Crystal; System; Method; E_vac − E_CBM [eV]; measured
B1 AlN; (001) slab, film thickness 8.1 Å; DFT (LDA); 1.26; AlN (wurtzite, P63mc): electron affinity = 1.9 eV (298 K)